DFT results

TaMoSe4 (Cm, No. 8), 2D form, 2 layers thick; rVV10; cleavage energy 0.50 J/m^2
MgPb2Se3 (P-3m1, No. 164); HSE06; theoretical largest gap near EF 0.644 eV; theoretical occupied-unoccupied gap 0.644 eV
Fe2Au4Pd3 (C2/m, No. 12); r2SCAN; average nearest-neighbor distance around Fe (CN = 12) 2.800 Å
VTe2 (vanadium ditelluride) (R3m, No. 160), 2D form, 2 layers thick; r²SCAN+D3(BJ) (remark: doubtful); valence band maximum below the vacuum level 5.17 eV
TlSbO3 (R-3, No. 148), oxygen-site chlorine (Cl_O), site fraction 1/18; HSE06 (remark: doubtful: it relaxed to a cell whose proportions differ from the given one's by over 8%); theoretical largest gap near EF 1.848 eV; theoretical occupied-unoccupied gap 1.398 eV; total magnetization of the cell 1 μ_B; largest single-site spin moment (m_max) 0.163 μ_B
ScRu2Ge2 (I4/mmm, No. 139), neutral germanium self-interstitial (Ge_i), vs. pure elements, 25 atoms/cell; r2SCAN; energy of formation 1.95 eV
FeCo3Pd3 (Imm2, No. 44), (100) slab, 6.6 Å thick; r2SCAN (remark: doubtful: it includes the strain energy of another functional's geometry); specific surface energy 1.91 J/m^2
FeNiAs (P31m, No. 157), neutral arsenic vacancy (V_As) (next to 6 Fe and 3 Ni), calculated in a cell of 27 atoms; PBEsol+DMFT (remark: not the ground state); maximum long-time d-shell magnetic moment in the paramagnetic phase 2.396 μ_B; largest unscreened (instantaneous) d-shell local moment 2.657 μ_B
BaRu2BP (I4mm, No. 107), neutral barium vacancy (V_Ba), calculated in a cell of 25 atoms; r2SCAN; average outward breathing displacement of the defect's nearest neighbours -0.026 Å; displacement d_max of the most displaced host atom 0.221 Å
Mg6Pd2Cu (P-3m1), (11-20) surface, 6.9 Å film; HSE12s; average DOS within approximately ±0.2 eV of the Fermi level 0.450 states/eV per atom
NaGaO2 (sodium gallate) (I-42d, No. 122), (110) slab, 3.7 Å thick; PBEsol; electron affinity χ 2.36 eV
CaMgAu2, thin film exposing the (10-10) face, thickness ≈ 9 Å, indices referred to the ordered cell; HSE06; average DOS within approximately ±0.2 eV of the Fermi level 0.348 states/eV per atom
Hf2TiS4Se2 (C2/m); HSE12s (remark: doubtful: the run may have ended in a false, metastable or unconverged electronic or spin state); theoretical band gap 1.09 eV
La5Y3S8 (R-3m), neutral Y-on-La antisite (site 1 of 3), 32-atom cell; HSE06; theoretical occupied-unoccupied gap 0.000 eV
Hf2Ti2SSe7 (P3m1, No. 156), neutral titanium antisite on the hafnium site (Ti_Hf) (next to 3 S and 3 Se), vs. pure elements, 36 atoms/cell; BEEF-vdW; energy of formation 0.84 eV
MgYNiCu (F-43m), (110) surface, 6.9 Å film; r2SCAN; specific surface energy 1.16 J/m^2